Q: What does RPBE give for the Ge-doped (10-11)[1-210] symmetric tilt GB in hcp Ru (0.66 nm² per solute atom) (remark: the same calculation in r2SCAN missed its lab check)?
A: The ΔE_seg for the most stable segregation site, bulk Ru substitutional reference (negative = attractive) is -0.64 eV.